Simulation summary

α-ZnAl2S4 was studied in derived from r2SCAN and from AFQMC on cohesion (with the RPA's size correction), where its E_coh/V (AFQMC) equals 0.2349 eV/Å³.